Calculated properties

## tetragonal MnTl2SiSe4 (space group I-42m)
HSE06 results
ΔEf: -0.66 eV per atom

## monoclinic Ba2Mg2PBiO (space group Cm)
r2SCAN results
first-shell ⟨d⟩ at the Mg site: 1.976 Å